Computed values

With DFT (PBEsol), we obtain for the neutral As self-interstitial (As_i) in LaOs4As12 (#204) (supercell size: 34 atoms) a largest shift of a host atom of 1.252 Å.
Calculations on GaAlNP (#156) with DFT (PBEsol) yield a bulk modulus of 115 GPa.
With DFT (PBEsol), we obtain for AgAu4CuSn6 (#146) a volume of 21.8 Å³/atom.
Calculations on the (100) face of Li2GeO3 (lithium metagermanate) (#36) (slab thickness = 4.8 Å) with r2SCAN meta-GGA yield an electron affinity of 1.88 eV.
With DFT (PBEsol), we obtain for the (10-10) face of wurtzite magnesium telluride (slab thickness = 4.0 Å) a surface energy of 0.30 J/m2.
With DFT-LDA, we obtain for the (110) face of ZrPtSi (#216) (slab thickness = 10.7 Å) (remark: doubtful: the gap is so narrow that the bands may be crossed or inverted) a calculated smallest direct gap of 0.187 eV.
With PET-OMat-S (machine-learned potential), we obtain for the (110) face of Ni2CuZn (#225) (slab thickness = 8.0 Å) a surface energy of 1.67 J/m2.
Calculations on a 2D sheet of Bi2Te3 (bismuth telluride) (#166) (layer count 1) with PBE+D3(BJ) yield an electron affinity of 4.34 eV. Measurements on Bi2Te3 (R-3m) find an electron affinity of 5.2 eV.
Calculations on CeMg2Si2-type BaPd2As2 with WC yield a density of states within about 0.4 eV of the Fermi level of 0.540 states/eV per atom.
Calculations on the (010) face of SnSi2Ge3 (#44) (6.1-Å-thick slab passivated with hydrogen) with DFT (PBE) yield a calculated smallest direct gap of 1.082 eV.
With HSE06@PBE, we obtain for Mg3STe2 (#156) a calculated band gap of 2.46 eV.
With DFT-LDA, we obtain for the (010) face of Ta2VCN2 (#38) (slab thickness = 17.8 Å) a density of states within about 0.2 eV of the Fermi level of 0.489 states/eV per atom.
With HSE06 hybrid DFT, we obtain for the (10-10) face of Pb6S5Se (#164) (slab thickness = 3.6 Å) (remark: doubtful: the step to a band edge, which was taken from another method's bands, may not hold here) an electron affinity of 3.41 eV.
Calculations on the neutral Al self-interstitial (Al_i) in Mg3GaAlO6 (#160) (44-atom supercell, referenced to the pure elements) with r2SCAN meta-GGA yield a defect formation energy of 2.58 eV.
Calculations on a Ta dopant on a Nb site (TaNb) in anti-NiAs-type niobium nitride (5.56% Ta doping) with DFT (PBEsol) yield a lattice constant a of 2.958 Å, a lattice constant c of 5.512 Å, a mean distance from the doped site to its 6 nearest neighbours of 2.180 Å and a change in volume per atom of 0.002 %.
With vdW-DF-C09, we obtain for the (100) face of ordered SrZr0.5Ti0.5O3 (#87) (slab thickness = 8.5 Å) an ionization energy of 5.87 eV.